Computed values

Task: estimate the r2SCAN+rVV10 result for MoMn3As3 (space group P4/nmm).
Answer: mass density 7.14 g/cm^3, energy relative to competing phases 178 meV/atom, cohesion energy 3.87 eV atom⁻¹ and DOS at the Fermi level 0.27 per eV per atom